DFT results

formula; symmetry; method; volume [Å³ per atom]
Sr₂TiSnO₆; P4/mbm; GGA-PBE; 12.9